{"formula": "ordered W0.5Mo0.5O3", "case": "nanosheet, in-plane εxx = εyy = -1%", "xc": "DFT-PBE", "remark": "doubtful", "ionization potential (IP) [eV]": 8.6}